Computed values

compound  case  theory  remark  Φ_(surface+adsorbate) [eV]
bare C54-TiSi2(001)  intact adsorbed HCOOH, coverage 0.64 per nm²  r2SCAN on r2SCAN+rVV10 geometries  the thin slab distorts; the surface is metastable, as it has a lower form  3.52